Computed values

## K4HgAsP [R3m, #160]
WC results
CBM effective mass: 0.27 m₀

## 3R-WS2 [R3m], sheet, 2 layers
r2SCAN+D3(BJ) results
CBM effective mass: 0.30 m₀

## ordered Ba0.5Sr0.5HfO3 [P4/mmm, #123]
r²SCAN results
CBM effective mass: 0.48 m₀

## ordered Cs0.5K0.5TlO [P-1, #2]
GGA-PBEsol results
CBM effective mass: 0.42 m₀

## ordered Cd0.8Hg0.2Te0.2Se0.8 [Cm, #8]
r²SCAN results
CBM effective mass: 0.06 m₀

## ordered YSc0.5In0.5Al4N6 [Cm, #8]
TPSS results
CBM effective mass: 0.35 m₀

## Sn2Ge2SSe3 [Pm], sheet, 1 layer
GLLB-SC results
CBM effective mass: 0.23 m₀

## Li3VO4 [Pmn21]
GGA-PBEsol results
remark: doubtful
CBM effective mass: 6.94 m₀

## PbSnS2 [P2_1/m, #11], nanosheet, N = 2 layers
rev-vdW-DF2 results
remark: doubtful
CBM effective mass: 1.45 m₀

## Al6As2PSb3 [Cm, #8]
GGA-PBEsol results
CBM effective mass: 0.11 m₀

## TiSi3C4 [P3m1, #156]
LDA results
CBM effective mass: 0.99 m₀

## PbMg2I3Br3 [Pm]
PBE+D3(BJ) results
CBM effective mass: 0.83 m₀

## ordered Hf0.25Zr0.75Se2 [P-3m1, #164], nanosheet, number of layers: 1
PBE+D3(BJ) results
CBM effective mass: 0.32 m₀

## GeHf2N4 [Pm, #6]
GGA-PBE results
remark: doubtful
CBM effective mass: 0.42 m₀

## InAl2PAs2 [I-4m2, #119]
LDA results
CBM effective mass: 0.09 m₀

## CdI2-type hafnium(IV) sulfide, nanosheet, N = 3 layers
optB86b-vdW results
CBM effective mass: 0.44 m₀